NaGeP (space group P3m1, No. 156), neutral Kr interstitial, 72-atom supercell, referenced to the pure elements; BEEF-vdW (remark: doubtful: it includes the strain energy of another functional's geometry); formation energy 3.00 eV
Al2SiS (space group I-42d); HISS; computed smallest direct gap 2.409 eV